Computed values

DFT-r2SCAN run on tetragonal Rh2PdGa3 [No. 123] finished: K_0 = 187 GPa
DFT-r2SCAN run on tetragonal La2CuZn3Ga4 [No. 115] finished: DOS at the Fermi level = 0.34 per eV per atom
DFT-r2SCAN run on tetragonal Ti5Ir4Zn [No. 123] finished: bare conduction-electron plasma energy E_p = 4.84 eV, minimum unscreened ħω_p over polarizations = 2.71 eV, lowest volume plasmon energy E_p = 13.18 eV, opaque-surface solar absorptance α_sol = 42 %, T_vis of a 10 nm film = 25 %, energy width ΔE of the hyperbolic window = 0.00 eV
r2SCAN+rVV10 run on orthorhombic CsP5 [No. 26] finished: bulk-to-shear modulus ratio = 1.50, longitudinal sound velocity v_L = 4.01 km s⁻¹, shear-wave speed c_s = 2.38 km s⁻¹, average speed of sound = 2.64 km s⁻¹, θ_D = 262 K, minimum lattice contribution to the thermal conductivity = 0.55 W/(m·K)
DFT-r2SCAN run on monoclinic Sr2Pd3Ge2 [No. 12] finished: plasma energy = 3.19 eV, rms band velocity at the Fermi level = 6.35 ×10⁵ m/s, ρ·λ = 32.6 ×10⁻¹⁶ Ω m², ħω_p,min = 0.86 eV, highest plasma frequency ω_p in any direction = 4.98 eV, best-axis ρλ = 13.6 ×10⁻¹⁶ Ω m²
r2SCAN+rVV10 run on rhombohedral C12H24N3O12Tb [No. 146] finished: V_zz(N) = -7.56 ×10²¹ V/m², asymmetry parameter of the electric field gradient at N = 0.33, size of the N NMR quadrupolar coupling C_Q = 3.74 MHz, maximum nitrogen nuclear quadrupole resonance (NQR) frequency = 3.11 MHz
r2SCAN+rVV10 shifted to the HSE06 gap run on rhombohedral ordered Ba0.5Sr0.5Te0.5S0.5 [No. 160] finished: refractive index n (λ → ∞) = 2.25, high-frequency dielectric constant ε_∞ = 5.04, n(589 nm) = 2.40, Δn (long-wavelength limit) = 0.014, birefringence (λ = 589 nm) = 0.005, optical absorption edge at 1 μm⁻¹ (direct transitions only) = 2.87 eV
DFT-r2SCAN run on Sc3Pt2Au3 [P-62m] finished: shortest Sc–Pt distance = 2.74 Å, first-neighbor distance r(Au–Au) = 2.85 Å
DFT-r2SCAN run on monoclinic PbBiF7 [No. 4] finished: electron effective mass m* along a direction tilted 12° from the reciprocal axis a* = 0.76 m_e, conduction-band effective mass along b = 0.90 m_e, m_e* at 12° from c = 2.0 m_e
DFT-r2SCAN run on rhombohedral Mn2Co4GaGe [No. 166] finished: Mn 3d partial density of states at the Fermi level per eV per Mn atom = 0.51, Co 3d partial density of states at the Fermi level per eV per Co atom = 0.50, Ga 4s partial density of states at the Fermi level per eV per Ga atom = 0.017, Ga 4p partial density of states at the Fermi level per eV per Ga atom = 0.14, Ge 4s partial density of states at the Fermi level per eV per Ge atom = 0.017, Ge 4p partial density of states at the Fermi level per eV per Ge atom = 0.14
DFT-r2SCAN run on orthorhombic Hf2Ru3Ir3 [No. 47] finished: Bader partial charge averaged over Hf sites = 1.79 e, Bader partial charge averaged over Ru sites = -0.31 e, Bader partial charge averaged over Ir sites = -0.88 e
DFT-r2SCAN run on orthorhombic HfRh6Ga5 [No. 65] finished: Im ε_inter at ħω = 0.5 eV = 34, Im ε_inter at ħω = 0.75 eV = 25, Im ε_inter at ħω = 1 eV = 26, Im ε_inter at ħω = 1.25 eV = 22, Im ε_inter at ħω = 1.5 eV = 19, Im ε_inter at ħω = 2 eV = 15
DFT-r2SCAN run on Ta2MoPd [P4/mmm] (remark: metallic, and in good metals electrons carry most of the heat) finished: bulk-to-shear modulus ratio = 3.02, longitudinal sound velocity v_L = 4.80 km s⁻¹, shear-wave speed c_s = 2.30 km s⁻¹, average speed of sound = 2.59 km s⁻¹, θ_D = 302 K, minimum lattice contribution to the thermal conductivity = 0.80 W/(m·K)
r2SCAN+U run on orthorhombic RbFeCr2O8 [No. 62] finished: elastic constant C44 = 21.4 GPa, elastic constant C55 = 27.1 GPa, elastic constant C66 = 17.6 GPa
r2SCAN+rVV10 run on La4IrTe2S [P2/m] finished: product of resistivity and electron mean free path along the least favourable axis = 41.4 ×10⁻¹⁶ Ω m²
r2SCAN+U run on trigonal ZnNiPdF6 [No. 163] finished: bulk-to-shear modulus ratio = 2.94, longitudinal sound velocity v_L = 5.33 km s⁻¹, shear-wave speed c_s = 2.58 km s⁻¹, average speed of sound = 2.90 km s⁻¹, θ_D = 376 K, minimum lattice contribution to the thermal conductivity = 1.1 W/(m·K)
DFT-r2SCAN run on orthorhombic Hf3AlN [No. 63] finished: shortest Hf–N distance = 2.24 Å, shortest Hf–Al distance = 2.84 Å
r2SCAN+rVV10 run on monoclinic Cs3GdO3 [No. 12] finished: n(O 2p) per atom summed over filled states = 5.1, O 2p-band center vs. VBM (occupied states) = -0.81 eV
r2SCAN+rVV10 run on orthorhombic Cs2NaInBi2 [No. 72] finished: V_zz(Bi) = -51.8 ×10²¹ V/m², asymmetry parameter of the electric field gradient at Bi = 0.01, size of the Bi NMR quadrupolar coupling C_Q = 529 MHz, maximum bismuth nuclear quadrupole resonance (NQR) frequency = 88.1 MHz
DFT-r2SCAN run on monoclinic Ba8Ag2In [No. 12] finished: V/N = 46.6 A^3/atom
r2SCAN+U+rVV10 run on rhombohedral Li2MnBr6 [No. 148] finished: ab-plane effective electron mass = 1.9 m_e, effective electron mass in the c direction = 1.9 m_e
DFT-r2SCAN run on orthorhombic Cr2MnC [No. 63] finished: n(Cr 3d) per atom summed over filled states = 5.1, Cr 3d-band center vs. E_F (occupied states) = -2.47 eV, n(Mn 3d) per atom summed over filled states = 5.6, Mn 3d-band center vs. E_F (occupied states) = -2.84 eV, n(C 2p) per atom summed over filled states = 3.4, C 2p-band center vs. E_F (occupied states) = -5.09 eV
DFT-r2SCAN run on monoclinic NaNdSiS4 [No. 11] (remark: 4f levels left out) finished: formation energy relative to the convex hull = 0.0 meV atom⁻¹, crystal density = 3.28 g/cm³
DFT-HSE06 run on cubic K2BiPaO6 [No. 225] finished: computed direct gap E_g^dir = 3.23 eV, computed band gap including spin-orbit coupling = 2.81 eV, computed lowest direct bandgap including spin-orbit interaction = 3.29 eV